Simulation summary

optB86b-vdW gives Tl3InS4 (I422) (remark: doubtful: the cell and its end members may not have kept one structure) an energy of mixing from TlS and InS in the I4/mcm structure of 96.17 meV/atom.